* clean (0001) facet of Ru, bis(ethylcyclopentadienyl)ruthenium adsorbed on a full inhibitor layer of 1-hexene (bound by BuCHCH2 → C6H11* + ½ H2; 4.4 per nm²), supercell area of 1.57 nm²: optB88-vdW//r²SCAN+rVV10 (remark: not checked against measurements) ΔE$_{ads}$ for the molecularly adsorbed state (negative = stable) -1.05 eV
* pristine TiN(100), MoO2Cl2 adsorbed on a full inhibitor layer of methanesulfonic acid (bound by MeSO3H → CH3SO3* + ½ H2; 5.6 per nm²), supercell area of 1.78 nm²: r²SCAN+rVV10 (remark: not checked against measurements; its electronic state is in doubt) ΔE$_{ads}$ for the molecularly adsorbed state (negative = stable) -0.45 eV
* methylated amorphous SiO2 (a model of SiOCH), with 2.8 Si-CH3 and 1.4 OH per nm², bis(cyclopentadienyl)nickel adsorbed on a full inhibitor layer of (dimethylamino)trimethylsilane (bound by SiMe3(NMe2) + H* → SiC3H9* + C2H7N; 0.7 per nm²), 1.45 nm² cell: r²SCAN+rVV10 (remark: not checked against measurements; one patch of a glass that a learned potential made; the slab may have a lower form) ΔE$_{ads}$ for the molecularly adsorbed state (negative = stable) -0.58 eV
* bare W(110), (cyclopentadienyl)tris(dimethylamido)hafnium adsorbed on a full inhibitor layer of (dimethylamino)dimethyl(octyl)silane (bound by SiMe2(nOct)(NMe2) → SiC11H26N* + CH3*; 1.3 per nm²), 1.48 nm² cell: optB88-vdW//r²SCAN+rVV10 (remark: not checked against measurements) ΔE$_{ads}$ for the molecularly adsorbed state (negative = stable) -1.21 eV
* clean (111) facet of Cu, dicarbonyl(cyclopentadienyl)cobalt adsorbed on a full inhibitor layer of acetic acid (bound by AcOH → C2H3O2* + ½ H2; 6.7 per nm²), less one molecule per cell,, supercell area of 1.48 nm²: r²SCAN+rVV10 (remark: not checked against measurements) ΔE$_{ads}$ for the molecularly adsorbed state (negative = stable) -0.69 eV
* amorphous Al$_{2}$O$_{3}$ with 7.2 OH/nm², Mo(CO)6 adsorbed on a full inhibitor layer of trimethoxy(phenyl)silane (bound by SiPh(OMe)3 + H* → SiC8H11O2* + CH4O; 1.8 per nm²), supercell area of 1.11 nm²: r²SCAN+rVV10 (remark: not checked against measurements; one patch of a glass that a learned potential made; the slab has a lower form) ΔE$_{ads}$ for the molecularly adsorbed state (negative = stable) -0.61 eV
* Mo(110) with a (2×1) array of threefold-coordinated O adatoms at a coverage of 0.5 ML, MoOCl4 adsorbed, supercell area of 1.12 nm²: r²SCAN+rVV10 (remark: not checked against measurements; a lower, reacted state exists; a structure isn't fully relaxed; includes a rearrangement of the surface) ΔE$_{ads}$ for the molecularly adsorbed state (negative = stable) -2.74 eV
* aminated monoclinic HfO2(001), with 3.8 bridging NH2 and 3.8 bridging OH per nm², HfCl4 adsorbed on a full inhibitor layer of butanethiol (bound by BuSH + NH2* → C4H9S* + NH3; 3.8 per nm²), 1.06 nm² cell: optB88-vdW//r²SCAN+rVV10 (remark: not checked against measurements; the slab has a lower form) ΔE$_{ads}$ for the molecularly adsorbed state (negative = stable) -0.46 eV
* native oxide of Co metal (wurtzite CoO(0001) model, 5.7 bridging OH groups per nm²), HfCl4 adsorbed on a full inhibitor layer of acetylacetone (enol) (bound by Hacac + OH* → C5H7O2* + H2O; 2.8 per nm²), less one molecule per cell,, supercell area of 1.40 nm²: rev-vdW-DF2//r²SCAN+rVV10 (remark: not checked against measurements; includes a rearrangement of the surface; this method nearly closes the oxide's gap) ΔE$_{ads}$ for the molecularly adsorbed state (negative = stable) -2.96 eV
* hydroxylated h-La$_{2}$O$_{3}$(0001) with 10.0 OH nm⁻², tricarbonyl(trimethylenemethane)ruthenium adsorbed on a full inhibitor layer of aniline (bound by aniline + OH* → C6H6N* + H2O; 3.3 per nm²), supercell area of 1.20 nm²: HSE06-D3(BJ)//r²SCAN+rVV10 (remark: not checked against measurements; includes a rearrangement of the surface; the slab has a lower form; the surface has many forms, and lower ones may exist) ΔE$_{ads}$ for the molecularly adsorbed state (negative = stable) -0.74 eV
* amorphous Si3N4 with 4.3 NH2 and 4.3 NH per nm², HfCl4 adsorbed on a full inhibitor layer of (3-aminopropyl)triethoxysilane (bound by APTES → SiC9H22NO3* + H*; 1.7 per nm²), less one molecule per cell,, 1.16 nm² cell: r²SCAN+rVV10 (remark: not checked against measurements; one patch of a glass that a learned potential made; the slab has a lower form) ΔE$_{ads}$ for the molecularly adsorbed state (negative = stable) -2.36 eV
* Si$_{0.5}$Ge$_{0.5}$(100) carrying OH on the Si and H on the Ge of each dimer, alternately on either side of the row, MoCl5 adsorbed on a full inhibitor layer of (dimethylamino)trimethylsilane (bound by SiMe3(NMe2) + H* → SiC3H9* + C2H7N; 3.3 per nm²), less one molecule per cell,, supercell area of 1.22 nm²: rev-vdW-DF2//r²SCAN+rVV10 (remark: not checked against measurements; an electron may have moved between the precursor and the surface; one random arrangement of the alloy) ΔE$_{ads}$ for the molecularly adsorbed state (negative = stable) -1.00 eV